{"formula": "Tl2Li5", "sg": "R-3m", "case": "at the r2SCAN equilibrium geometry", "xc": "r2SCAN + spin-orbit coupling + Boltzmann transport with a constant mean free path", "remark": "the same calculation in r2SCAN missed its lab check; a component's sign depends on the scattering that is assumed", "low-field Hall coefficient R_0 for H ∥ a at T = 295 K [×10⁻¹⁰ m³/C]": 0.126, "295 K low-field ordinary Hall coefficient (B along c, electrons negative, holes positive) [×10⁻¹⁰ m³/C]": 1.46, "ordinary R_H at 295 K (low-field limit, directional average, negative if electron-like) [×10⁻¹⁰ m³/C]": 0.570}
{"formula": "CuTi5Sb3", "sg": "P63/mcm", "case": "at the r2SCAN equilibrium geometry", "xc": "r2SCAN + Boltzmann transport with a constant relaxation time", "remark": "this method missed its lab check on Hall coefficients for a constant mean free path; so anisotropic that a polycrystal's value can lie far from the mean", "low-field Hall coefficient R_0 for H ∥ a at T = 295 K [×10⁻¹⁰ m³/C]": 6.42, "295 K low-field ordinary Hall coefficient (B along c, electrons negative, holes positive) [×10⁻¹⁰ m³/C]": -16.6, "ordinary R_H at 295 K (low-field limit, directional average, negative if electron-like) [×10⁻¹⁰ m³/C]": -1.26}
{"formula": "GaAu2", "sg": "Cmc21", "case": "after r2SCAN structural relaxation, unit cell with a < c < b", "xc": "r2SCAN + spin-orbit coupling + Boltzmann transport with a constant mean free path", "remark": "the same calculation in r2SCAN missed its lab check", "low-field Hall coefficient R_0 for H ∥ a at T = 295 K [×10⁻¹⁰ m³/C]": -3.31, "ordinary Hall coefficient for B ∥ b and ω_cτ ≪ 1 at 295 K (R_H < 0 for electrons) [×10⁻¹⁰ m³/C]": 3.15, "295 K low-field ordinary Hall coefficient (B along c, electrons negative, holes positive) [×10⁻¹⁰ m³/C]": 8.10, "ordinary R_H at 295 K (low-field limit, directional average, negative if electron-like) [×10⁻¹⁰ m³/C]": 2.65}
{"formula": "Al2PtLi", "sg": "Fm-3m", "case": "at the r2SCAN equilibrium geometry", "xc": "PBEsol + Boltzmann transport with a constant relaxation time", "remark": "the same calculation in r2SCAN missed its lab check on Hall coefficients for a constant mean free path", "ordinary low-field Hall coefficient R_H at 295 K (negative for electrons) [×10⁻¹⁰ m³/C]": 1.73}
{"formula": "PbSr", "sg": "Cmcm", "case": "crystal structure from r2SCAN, cell edges c, a, b in order of increasing length", "xc": "LAK + Boltzmann transport with a constant relaxation time", "remark": "the same calculation in r2SCAN missed its lab check on Hall coefficients for a constant mean free path; a component's sign depends on the scattering that is assumed; so anisotropic that a polycrystal's value can lie far from the mean", "low-field Hall coefficient R_0 for H ∥ a at T = 295 K [×10⁻¹⁰ m³/C]": -16.5, "ordinary Hall coefficient for B ∥ b and ω_cτ ≪ 1 at 295 K (R_H < 0 for electrons) [×10⁻¹⁰ m³/C]": 10.4, "295 K low-field ordinary Hall coefficient (B along c, electrons negative, holes positive) [×10⁻¹⁰ m³/C]": -2.10, "ordinary R_H at 295 K (low-field limit, directional average, negative if electron-like) [×10⁻¹⁰ m³/C]": -2.74}
{"formula": "Nb5B6", "sg": "Cmmm", "case": "after r2SCAN structural relaxation, unit cell with a < c < b", "xc": "r2SCAN + Boltzmann transport with a constant mean free path", "remark": "this method missed its lab check", "low-field Hall coefficient R_0 for H ∥ a at T = 295 K [×10⁻¹⁰ m³/C]": -5.04, "ordinary Hall coefficient for B ∥ b and ω_cτ ≪ 1 at 295 K (R_H < 0 for electrons) [×10⁻¹⁰ m³/C]": -2.62, "295 K low-field ordinary Hall coefficient (B along c, electrons negative, holes positive) [×10⁻¹⁰ m³/C]": -0.971, "ordinary R_H at 295 K (low-field limit, directional average, negative if electron-like) [×10⁻¹⁰ m³/C]": -2.88}
{"formula": "Pd5Sr", "sg": "P6/mmm", "case": "at the r2SCAN equilibrium geometry", "xc": "PBEsol + Boltzmann transport with a constant relaxation time", "remark": "the same calculation in r2SCAN missed its lab check on Hall coefficients for a constant mean free path; the mean Hall coefficient's sign depends on the scattering that is assumed", "low-field Hall coefficient R_0 for H ∥ a at T = 295 K [×10⁻¹⁰ m³/C]": -0.626, "295 K low-field ordinary Hall coefficient (B along c, electrons negative, holes positive) [×10⁻¹⁰ m³/C]": 0.573, "ordinary R_H at 295 K (low-field limit, directional average, negative if electron-like) [×10⁻¹⁰ m³/C]": -0.226}
{"formula": "Ca3Hg2", "sg": "P4/mbm", "case": "r2SCAN structure", "xc": "PBEsol + Boltzmann transport with a constant mean free path", "remark": "the same calculation in r2SCAN missed its lab check", "low-field Hall coefficient R_0 for H ∥ a at T = 295 K [×10⁻¹⁰ m³/C]": -2.07, "295 K low-field ordinary Hall coefficient (B along c, electrons negative, holes positive) [×10⁻¹⁰ m³/C]": 4.33, "ordinary R_H at 295 K (low-field limit, directional average, negative if electron-like) [×10⁻¹⁰ m³/C]": 0.066}
{"formula": "NiTiAs", "sg": "Pnma", "case": "crystal structure from r2SCAN, cell edges b, a, c in order of increasing length", "xc": "HSE06 + Boltzmann transport with a constant relaxation time", "remark": "the same calculation in r2SCAN missed its lab check on Hall coefficients for a constant mean free path; a component's sign depends on the scattering that is assumed", "low-field Hall coefficient R_0 for H ∥ a at T = 295 K [×10⁻¹⁰ m³/C]": -0.062, "ordinary Hall coefficient for B ∥ b and ω_cτ ≪ 1 at 295 K (R_H < 0 for electrons) [×10⁻¹⁰ m³/C]": 4.04, "295 K low-field ordinary Hall coefficient (B along c, electrons negative, holes positive) [×10⁻¹⁰ m³/C]": 12.0, "ordinary R_H at 295 K (low-field limit, directional average, negative if electron-like) [×10⁻¹⁰ m³/C]": 5.34}
{"formula": "Al2CaGe2", "sg": "P-3m1", "case": "at the r2SCAN equilibrium geometry", "xc": "PBEsol + Boltzmann transport with a constant mean free path", "remark": "the same calculation in r2SCAN missed its lab check; the mean Hall coefficient's sign depends on the scattering that is assumed; so anisotropic that a polycrystal's value can lie far from the mean", "low-field Hall coefficient R_0 for H ∥ a at T = 295 K [×10⁻¹⁰ m³/C]": 8.61, "295 K low-field ordinary Hall coefficient (B along c, electrons negative, holes positive) [×10⁻¹⁰ m³/C]": -18.8, "ordinary R_H at 295 K (low-field limit, directional average, negative if electron-like) [×10⁻¹⁰ m³/C]": -0.512}
{"formula": "Zn2SrGe2", "sg": "I4/mmm", "case": "at the r2SCAN equilibrium geometry", "xc": "PBEsol + Boltzmann transport with a constant relaxation time", "remark": "the same calculation in r2SCAN missed its lab check on Hall coefficients for a constant mean free path", "low-field Hall coefficient R_0 for H ∥ a at T = 295 K [×10⁻¹⁰ m³/C]": 6.78, "295 K low-field ordinary Hall coefficient (B along c, electrons negative, holes positive) [×10⁻¹⁰ m³/C]": 0.437, "ordinary R_H at 295 K (low-field limit, directional average, negative if electron-like) [×10⁻¹⁰ m³/C]": 4.67}
{"formula": "In8RhLa2", "sg": "P4/mmm", "case": "at the r2SCAN equilibrium geometry", "xc": "r2SCAN + spin-orbit coupling + Boltzmann transport with a constant mean free path", "remark": "the same calculation in r2SCAN missed its lab check; so anisotropic that a polycrystal's value can lie far from the mean", "low-field Hall coefficient R_0 for H ∥ a at T = 295 K [×10⁻¹⁰ m³/C]": -3.35, "295 K low-field ordinary Hall coefficient (B along c, electrons negative, holes positive) [×10⁻¹⁰ m³/C]": -5.33, "ordinary R_H at 295 K (low-field limit, directional average, negative if electron-like) [×10⁻¹⁰ m³/C]": -4.01}
{"formula": "Hf4CuP", "sg": "P4/mcc", "case": "r2SCAN structure", "xc": "PBEsol + Boltzmann transport with a constant relaxation time", "remark": "the same calculation in r2SCAN missed its lab check on Hall coefficients for a constant mean free path", "low-field Hall coefficient R_0 for H ∥ a at T = 295 K [×10⁻¹⁰ m³/C]": -0.343, "295 K low-field ordinary Hall coefficient (B along c, electrons negative, holes positive) [×10⁻¹⁰ m³/C]": 0.800, "ordinary R_H at 295 K (low-field limit, directional average, negative if electron-like) [×10⁻¹⁰ m³/C]": 0.038}
{"formula": "Sr2LiGe3", "sg": "Pnnm", "case": "crystal structure from r2SCAN, cell edges c, a, b in order of increasing length", "xc": "PBEsol + Boltzmann transport with a constant mean free path", "remark": "the same calculation in r2SCAN missed its lab check; so anisotropic that a polycrystal's value can lie far from the mean; numerically unsure, as it hardly conducts in one direction", "low-field Hall coefficient R_0 for H ∥ a at T = 295 K [×10⁻¹⁰ m³/C]": 1.10, "ordinary Hall coefficient for B ∥ b and ω_cτ ≪ 1 at 295 K (R_H < 0 for electrons) [×10⁻¹⁰ m³/C]": 15.8, "295 K low-field ordinary Hall coefficient (B along c, electrons negative, holes positive) [×10⁻¹⁰ m³/C]": 17.4, "ordinary R_H at 295 K (low-field limit, directional average, negative if electron-like) [×10⁻¹⁰ m³/C]": 11.4}
{"formula": "ScRuGe", "sg": "P-62m", "case": "r2SCAN structure", "xc": "r2SCAN + spin-orbit coupling + Boltzmann transport with a constant mean free path", "remark": "the same calculation in r2SCAN missed its lab check; the mean Hall coefficient's sign depends on the scattering that is assumed; so anisotropic that a polycrystal's value can lie far from the mean; numerically unsure, as it hardly conducts in one direction", "low-field Hall coefficient R_0 for H ∥ a at T = 295 K [×10⁻¹⁰ m³/C]": -8.06, "295 K low-field ordinary Hall coefficient (B along c, electrons negative, holes positive) [×10⁻¹⁰ m³/C]": 1.38, "ordinary R_H at 295 K (low-field limit, directional average, negative if electron-like) [×10⁻¹⁰ m³/C]": -4.91}
{"formula": "β-Ni3Sb", "sg": "Fm-3m", "case": "at the r2SCAN equilibrium geometry", "xc": "r2SCAN + Boltzmann transport with a constant mean free path", "remark": "this method missed its lab check; the lattice has imaginary phonons at 295 K in one or more functionals; the bands' parts of the mean Hall coefficient nearly cancel, so unequal scattering could change even its sign", "ordinary low-field Hall coefficient R_H at 295 K (negative for electrons) [×10⁻¹⁰ m³/C]": 0.136}
{"formula": "GaPd5As", "sg": "P4/mmm", "case": "at the r2SCAN equilibrium geometry", "xc": "HSE06 + Boltzmann transport with a constant mean free path", "remark": "the same calculation in r2SCAN missed its lab check", "low-field Hall coefficient R_0 for H ∥ a at T = 295 K [×10⁻¹⁰ m³/C]": 3.07, "295 K low-field ordinary Hall coefficient (B along c, electrons negative, holes positive) [×10⁻¹⁰ m³/C]": 0.144, "ordinary R_H at 295 K (low-field limit, directional average, negative if electron-like) [×10⁻¹⁰ m³/C]": 2.10}
{"formula": "Pt2CaGe2", "sg": "P4/nmm", "case": "at the r2SCAN equilibrium geometry", "xc": "HSE06 + Boltzmann transport with a constant relaxation time", "remark": "the same calculation in r2SCAN missed its lab check on Hall coefficients for a constant mean free path; the mean Hall coefficient's sign depends on the scattering that is assumed; so anisotropic that a polycrystal's value can lie far from the mean", "low-field Hall coefficient R_0 for H ∥ a at T = 295 K [×10⁻¹⁰ m³/C]": 0.378, "295 K low-field ordinary Hall coefficient (B along c, electrons negative, holes positive) [×10⁻¹⁰ m³/C]": -0.294, "ordinary R_H at 295 K (low-field limit, directional average, negative if electron-like) [×10⁻¹⁰ m³/C]": 0.154}
{"formula": "RhSr2", "sg": "Fm-3m", "case": "at the r2SCAN equilibrium geometry", "xc": "r2SCAN + spin-orbit coupling + Boltzmann transport with a constant mean free path", "remark": "the same calculation in r2SCAN missed its lab check; the lattice has imaginary phonons at 295 K in one or more functionals", "ordinary low-field Hall coefficient R_H at 295 K (negative for electrons) [×10⁻¹⁰ m³/C]": -1.04}
{"formula": "OsYB4", "sg": "Pbam", "case": "crystal structure from r2SCAN, cell edges c, a, b in order of increasing length", "xc": "HSE06 + Boltzmann transport with a constant relaxation time", "remark": "the same calculation in r2SCAN missed its lab check on Hall coefficients for a constant mean free path", "low-field Hall coefficient R_0 for H ∥ a at T = 295 K [×10⁻¹⁰ m³/C]": -3.40, "ordinary Hall coefficient for B ∥ b and ω_cτ ≪ 1 at 295 K (R_H < 0 for electrons) [×10⁻¹⁰ m³/C]": -5.97, "295 K low-field ordinary Hall coefficient (B along c, electrons negative, holes positive) [×10⁻¹⁰ m³/C]": -11.7, "ordinary R_H at 295 K (low-field limit, directional average, negative if electron-like) [×10⁻¹⁰ m³/C]": -7.01}
{"formula": "AgYSi", "sg": "P-62m", "case": "at the r2SCAN equilibrium geometry", "xc": "r2SCAN + Boltzmann transport with a constant relaxation time", "remark": "this method missed its lab check on Hall coefficients for a constant mean free path; so anisotropic that a polycrystal's value can lie far from the mean", "low-field Hall coefficient R_0 for H ∥ a at T = 295 K [×10⁻¹⁰ m³/C]": -53.8, "295 K low-field ordinary Hall coefficient (B along c, electrons negative, holes positive) [×10⁻¹⁰ m³/C]": 83.3, "ordinary R_H at 295 K (low-field limit, directional average, negative if electron-like) [×10⁻¹⁰ m³/C]": -8.08}
{"formula": "PdLi3", "sg": "Fm-3m", "case": "at the r2SCAN equilibrium geometry", "xc": "LAK + Boltzmann transport with a constant relaxation time", "remark": "the same calculation in r2SCAN missed its lab check on Hall coefficients for a constant mean free path", "ordinary low-field Hall coefficient R_H at 295 K (negative for electrons) [×10⁻¹⁰ m³/C]": 0.512}
{"formula": "Ti6Ge5", "sg": "Ibam", "case": "crystal structure from r2SCAN, cell edges c, a, b in order of increasing length", "xc": "r2SCAN + spin-orbit coupling + Boltzmann transport with a constant relaxation time", "remark": "the same calculation in r2SCAN missed its lab check on Hall coefficients for a constant mean free path; the mean Hall coefficient's sign depends on the scattering that is assumed; so anisotropic that a polycrystal's value can lie far from the mean", "low-field Hall coefficient R_0 for H ∥ a at T = 295 K [×10⁻¹⁰ m³/C]": 7.54, "ordinary Hall coefficient for B ∥ b and ω_cτ ≪ 1 at 295 K (R_H < 0 for electrons) [×10⁻¹⁰ m³/C]": -0.060, "295 K low-field ordinary Hall coefficient (B along c, electrons negative, holes positive) [×10⁻¹⁰ m³/C]": 1.04, "ordinary R_H at 295 K (low-field limit, directional average, negative if electron-like) [×10⁻¹⁰ m³/C]": 2.84}
{"formula": "rocksalt BiLu", "xc": "RPBE + Boltzmann transport with electron-phonon scattering", "remark": "the same calculation in r2SCAN missed its lab check on Hall coefficients for a constant mean free path; without dispersion, so weakly bound layers or chains may lie too far apart", "ordinary low-field Hall coefficient R_H at 295 K (negative for electrons) [×10⁻¹⁰ m³/C]": 20.7, "295 K carrier Hall mobility (phonon scattering only) [cm²/(V s)]": 74}
{"formula": "Ba2PdP3", "sg": "P21/c", "case": "r2SCAN structure, axes a < b < c", "xc": "HSE06 + Boltzmann transport with a constant mean free path", "remark": "the same calculation in r2SCAN missed its lab check; without dispersion, so weakly bound layers or chains may lie too far apart; a component's sign depends on the scattering that is assumed; so anisotropic that a polycrystal's value can lie far from the mean", "ordinary R_H at 295 K (low-field limit, directional average, negative if electron-like) [×10⁻¹⁰ m³/C]": -0.263}
{"formula": "C15 Au2Na", "case": "at the r2SCAN equilibrium geometry", "xc": "LAK + Boltzmann transport with a constant mean free path", "remark": "the same calculation in r2SCAN missed its lab check", "ordinary low-field Hall coefficient R_H at 295 K (negative for electrons) [×10⁻¹⁰ m³/C]": -1.56}
{"formula": "SrPd3O4", "sg": "Pm-3n", "case": "r2SCAN structure", "xc": "r2SCAN + Boltzmann transport with a constant mean free path", "remark": "this method missed its lab check; it has a gap, or nearly one, in some functional, so may be no metal; the bands' parts of the mean Hall coefficient nearly cancel, so unequal scattering could change even its sign", "ordinary low-field Hall coefficient R_H at 295 K (negative for electrons) [×10⁻¹⁰ m³/C]": 2.41}
{"formula": "γ-Rh2SrAs2", "case": "at the r2SCAN equilibrium geometry", "xc": "LAK + Boltzmann transport with a constant mean free path", "remark": "the same calculation in r2SCAN missed its lab check; the mean Hall coefficient's sign depends on the scattering that is assumed", "low-field Hall coefficient R_0 for H ∥ a at T = 295 K [×10⁻¹⁰ m³/C]": 0.156, "295 K low-field ordinary Hall coefficient (B along c, electrons negative, holes positive) [×10⁻¹⁰ m³/C]": -1.65, "ordinary R_H at 295 K (low-field limit, directional average, negative if electron-like) [×10⁻¹⁰ m³/C]": -0.445}
{"formula": "InNi2Lu2", "sg": "P4/mbm", "case": "at the r2SCAN equilibrium geometry", "xc": "PBEsol + Boltzmann transport with a constant mean free path", "remark": "the same calculation in r2SCAN missed its lab check", "low-field Hall coefficient R_0 for H ∥ a at T = 295 K [×10⁻¹⁰ m³/C]": -0.893, "295 K low-field ordinary Hall coefficient (B along c, electrons negative, holes positive) [×10⁻¹⁰ m³/C]": -1.47, "ordinary R_H at 295 K (low-field limit, directional average, negative if electron-like) [×10⁻¹⁰ m³/C]": -1.09}
{"formula": "Zr5Ge3", "sg": "P63/mcm", "case": "at the r2SCAN equilibrium geometry", "xc": "LAK + Boltzmann transport with a constant mean free path", "remark": "the same calculation in r2SCAN missed its lab check", "low-field Hall coefficient R_0 for H ∥ a at T = 295 K [×10⁻¹⁰ m³/C]": -1.63, "295 K low-field ordinary Hall coefficient (B along c, electrons negative, holes positive) [×10⁻¹⁰ m³/C]": 9.19, "ordinary R_H at 295 K (low-field limit, directional average, negative if electron-like) [×10⁻¹⁰ m³/C]": 1.98}
{"formula": "T2-phase Ta5GeB2", "case": "at the r2SCAN equilibrium geometry", "xc": "r2SCAN + Boltzmann transport with a constant relaxation time", "remark": "this method missed its lab check on Hall coefficients for a constant mean free path", "low-field Hall coefficient R_0 for H ∥ a at T = 295 K [×10⁻¹⁰ m³/C]": 4.88, "295 K low-field ordinary Hall coefficient (B along c, electrons negative, holes positive) [×10⁻¹⁰ m³/C]": 5.39, "ordinary R_H at 295 K (low-field limit, directional average, negative if electron-like) [×10⁻¹⁰ m³/C]": 5.05}
{"formula": "Hf2PbC", "sg": "P63/mmc", "case": "r2SCAN structure", "xc": "PBEsol + Boltzmann transport with a constant mean free path", "remark": "the same calculation in r2SCAN missed its lab check; so anisotropic that a polycrystal's value can lie far from the mean", "low-field Hall coefficient R_0 for H ∥ a at T = 295 K [×10⁻¹⁰ m³/C]": -1.85, "295 K low-field ordinary Hall coefficient (B along c, electrons negative, holes positive) [×10⁻¹⁰ m³/C]": -1.57, "ordinary R_H at 295 K (low-field limit, directional average, negative if electron-like) [×10⁻¹⁰ m³/C]": -1.76}